Calculated properties

According to r²SCAN, Ca_Al-Mg_Al in α-Al2O3 (R-3c) (ground-state structure at each charge state q) (remark: not checked against measurements) has a transition level above valence band (0/-1) of 0.15 eV, a pressure coefficient of the transition level's height above the valence band (0/-1) of -10 meV/GPa and a pressure coefficient of the transition level's depth below the conduction band (0/-1) of 60 meV/GPa. At the r²SCAN level, W (Pm-3n) (A15-type, [110] tensile loading, transverse and shear stresses relaxed) shows a transverse strain (along [001], at 15% tensile strain) of -2.2 %. At the r²SCAN level, the 12 O atoms (those within 4 Å of the defect) at an O vacancy (charge +2; the missing O was bonded to 1 In and 2 Ga; nearest metals Ga at 2.4 Å, In at 2.5 Å, Ga at 2.5 Å, In at 3.1 Å and Ga at 3.6 Å) in amorphous indium gallium oxide with an atomic In:Ga ratio of 1:2 (remark: not checked against measurements; a learned potential made the glass; includes a lasting rearrangement of the glass; without the cell's charged background, about 0.2 eV higher per unit of positive charge) shows a mean initial-state O 1s binding-energy shift (relative to the same atoms without the defect) of 0.03 eV. At the r²SCAN level, Mg_Sc-Zr_Sc in cubic O3Sc2 (Ia-3) (ground-state structure at each charge state q) (remark: the pair may not be bound; not checked against measurements) shows a lowest principal value of the elastic dipole (positive if it expands the crystal) (charge -2, Fermi level at the valence band top) of 4.2 eV, a middle principal value of the elastic dipole (positive if it expands the crystal) (charge -2, Fermi level at the valence band top) of 6.7 eV and a highest principal value of the elastic dipole (positive if it expands the crystal) (charge -2, Fermi level at the valence band top) of 7.7 eV. At the r²SCAN level, Mo substituting for Al at the Σ5 (310)[001] symmetric tilt grain boundary in L12 Al3Sc (substituting for Al 2.2 Å from the boundary plane, one solute atom per 1.06 nm²) (remark: not checked against measurements) shows a segregation energy from a substitutional site in bulk Al3Sc (negative if bound) of -0.22 eV. According to DD-PBE0 + transition-state theory with r²SCAN prefactors, an interstitial N2 molecule in amorphous In-Ga-Zn oxide (In:Ga:Zn = 1:1:2) (mean over sites beside voids) (remark: a learned potential made the glass; not checked against measurements; a lower hop is often missed; one hop doesn't show how mobile it is) has a log10 of the lowest-barrier hop's rate per second (charge 0, N2 moves to another place, at 100 °C) of -14.0, a log10 of the lowest-barrier hop's rate per second (charge 0, N2 moves to another place, at 250 °C) of -6.4 and a log10 of the lowest-barrier hop's rate per second (charge 0, N2 moves to another place, at 400 °C) of -2.1. According to RPBE//rev-vdW-DF2, the conversion of adsorbed NH3 and adsorbed iodine into adsorbed NH2 and adsorbed HI on Si/Ti-terminated Ti5Si3(0001) (remark: the program warned about an electronic state; the saddle has no imaginary mode on a rigid slab; the barrier may be too low, as DFT didn't follow the whole path; a much lower path may exist) has an activation barrier from the separately adsorbed reactants of 2.44 eV. At the HSE06//r²SCAN+rVV10 level, the removal of one surface atom as SiCl4(g) on 4H-SiC(0001) (top Si atoms each bonded to one H) after replacing 9.2 H/nm² with Cl (0.98 nm^2 surface supercell) (remark: not checked against measurements; a rebuilt layer, which a real surface needn't reach; an upper bound; on the hexagonally stacked one of this polytype's two terraces) shows a removal energy (at the easiest site found, with any ligands taken from the surface) of 6.39 eV. According to RPBE, Bi diffusion along the Σ5 (210)[001] symmetric tilt grain boundary in fcc Cu (remark: the same calculation in r2SCAN missed its lab check; may depend on the cell's width) has a migration barrier of the Bi interstitial or interstitialcy (along [001]) of 1.13 eV and a migration barrier of the Bi interstitial or interstitialcy (along [1-20]) of 1.13 eV. According to PBEsol on HSE06 geometries, Fe_Ga-Be_i in wurtzite GaN (P63mc) (charge +1, spin 2, about Cs symmetry, nucleus: Ga with 4 N at 1.94 to 1.95 Å, 2.9 Å from the atom with the most spin) has a quadrupole coupling eQVzz/h of ⁶⁹Ga of -5.36 MHz and a net spin on the atom (in its Voronoi cell) of 0.014 electrons. According to RPBE ΔSCF on r²SCAN+rVV10 geometries, a surface Ta atom (bonded to 5 N, and to As of the adsorbate; 0.6 Å below the adsorbate-free surface's top heavy atom) beside intact adsorbed AsH3 on distorted, bare (100) slab of cubic TaN (coverage 0.65 × 10¹⁴ cm⁻²) (remark: its lab check passed, but had no case like this; the thin slab distorts; the surface is metastable, as it has a lower form; the slab is probably too thin, so it may be 0.4 eV off; at best metastable, as a reacted form is lower) has a core-level Ta 4f7/2 binding-energy shift (relative to the substrate's own line) of -0.24 eV. According to r²SCAN on HSE06 geometries, Sc_Hf-Ta_Hf in m-HfO2 (charge -1, spin 1/2, about C1 symmetry, nucleus: O with 1 Ta at 2.02 Å and 2 Hf at 2.07 to 2.12 Å, 2.02 Å from the atom with the most spin) (remark: in a test radical the isotropic part was over 25% off the all-electron value) has an isotropic ¹⁷O hyperfine coupling a of 0.05 MHz and an axial ¹⁷O hyperfine coupling b (A∥ = a + 2b) of -3.00 MHz. According to HSE06, Na_Al in ordered AlSb0.75As0.25 (P-43m) (ordered alloy, chemical potentials referenced to the elemental phases) (remark: not checked against measurements) has a formation energy with Fermi level in mid gap of 1.90 eV, a most stable charge with Fermi level in mid gap of -2 e, a formation energy with Fermi level at valence band top (charge -1) of 2.66 eV and a formation energy with Fermi level at valence band top (charge -2) of 3.32 eV. According to transition-state theory on r²SCAN+rVV10, an adsorbed Ir monomer on compressively strained Al(111) (1.5%, biaxial) (remark: not checked against measurements; the prefactor is assumed, and may be tenfold off) has a rate per path of hopping in the easiest direction (25 °C) of 2.6e+09 s⁻¹, a rate per path of hopping in the easiest direction (100 °C) of 1.5e+10 s⁻¹, a rate per path of hopping in the easiest direction (250 °C) of 1.3e+11 s⁻¹ and a rate per path of hopping in the easiest direction (400 °C) of 4.5e+11 s⁻¹. At the BEEF-vdW on rev-vdW-DF2 geometries level, an ordered monolayer of the alcohol C12H26O (R-OH → RO* + H*, R = dodecyl, H* on a surface anion) on bare MgO(100) (remark: not checked against measurements; a small difference, which magnifies errors; at one density or more, protons moved, so the layer isn't quite the equation's product) shows a reaction energy per added molecule (on going from 3.25 to 3.79 per nm², negative if favourable) of -1.3 eV and a reaction energy per added molecule (on going from 3.79 to 4.55 per nm², negative if favourable) of -1.6 eV. At the HISS level, Zn_Hf point defect close to the interface of amorphous HfO2 on amorphous InGaZnO4 (site in the amorphous HfO2 film, 1.3 Å off interface 2, CN = 6 (O)) (remark: one site in one model; shallow levels aren't counted; includes a wider rearrangement of the stack) shows a stable charge with the Fermi level at the VBM of amorphous InGaZnO4 of 2 e and a stable charge with the Fermi level at the CBM of amorphous InGaZnO4 of -2 e. According to rev-vdW-DF2//r²SCAN+rVV10, AsH3 on the 2×1 Ge(100) surface, each dimer half OH- and half H-terminated, with the OH ends all on one side of the row (coverage 0.78 × 10¹⁴ cm⁻², molecular state) (remark: not checked against measurements) has an adsorption energy (negative if bound) of -0.28 eV. At the HSE06 level, a two-Si-backed N dangling-bond trap near Si3N4 on polar-face Al0.25Ga0.75N (2.7 Å into the amorphous Si3N4 from interface 1, the metal face, (0001), of Al0.25Ga0.75N against Si3N4, total charge +1, reaction: among the atoms of N-H + H on an anion, a step that breaks Al-H, N-H and N-H and forms H-H and N-H) (remark: one path at one site in one model; a more direct path may be much lower; not checked against measurements) shows a forward barrier of 2.40 eV and a reverse barrier of 2.28 eV. At the PBEsol level, the band of the Ga-O stretch of O bonded to Ga and W (mixed with the W-O stretch of O bonded to Ga and W; one mode per cell) at the reacting site after the step O-H* + O-WF5* → (O)2WF4* + HF (earlier: WF6 binds at O-H and loses F as HF) on amorphous InGaZnO4 with 6.9 OH/nm² (supercell cross-section 1.2 nm²) (remark: such values missed their lab check in r2SCAN+rVV10; one small patch, and a learned potential made the glass; the product may have lower forms) shows a harmonic wavenumber of 479 cm-1. According to PBE0-D3(BJ)//ωB97X-D3(BJ), the bimolecular gas-phase abstraction step CH3 + Nb(CH3)3Cl2 → CH4 + Nb(CH2)(CH3)2Cl2 (remark: the same calculation in ωB97M-V missed its lab check on activation energies) has an activation enthalpy at 298 K (from separated reactants, doublet path) of 17.1 kJ/mol. At the r²SCAN+rVV10 level, an antipolar Pbca ZrO2 (001) slab in vacuum (6 cation layers) (indexed with a = 10.1 Å, b = 5.3 Å, c = 5.1 Å, clean slab, 2 Zr replaced by Al in the middle layers, with 1 O vacancy, per 53 Å² cell) (remark: not checked against measurements; the doped film is only metastable) shows a mean effective coordination number of Al of 4.8, a mean bond length of Al of 1.875 Å, a mean Bader charge of Al of 2.50 e, a shortest distance from Al to Al of 4.00 Å, a shortest distance from Al to O vacancy of 2.23 Å and a mean change in the bond vectors far from the dopants of 0.15 Å. According to RPBE//rev-vdW-DF2, SiH3Cl(ads) → SiH2Cl(ads) + H(ads) on tetragonal WSi2(112) (Si termination, Si precoverage 14.5 nm⁻²) (cell cross-section 1.24 nm^2) (remark: the surface itself rearranges; the layer rearranges into a lower form than its reference; an adsorbed state may be short-lived; the search may have missed a lower arrangement of the layer) has an activation barrier from the adsorbed reactant of 0.38 eV. At the LAK on r²SCAN geometries level, an O atom (bonded to 3 In; 3.66 Å from the defect) at interstitial H (charge +1; as a hydroxyl; nearest metals In at 2.6 Å, In at 2.8 Å, In at 2.8 Å, Ga at 3.3 Å and In at 3.6 Å) in amorphous In-Ga oxide (In:Ga = 2:1) (remark: such values missed their lab check; a learned potential made the glass; the sign means little, as η is near 1) shows a quadrupole coupling C_Q of ¹⁷O of 2.94 MHz. According to PBEsol on r²SCAN geometries, an extra Co atom in amorphous Al2SiO5 (charge -1, Fermi level at mid-gap, mean over cells' lowest sites) (remark: not checked against measurements; a learned potential made the glass) has a solution energy (against bulk Co) of 4.48 eV and a solution energy (against a free Co atom) of -1.34 eV.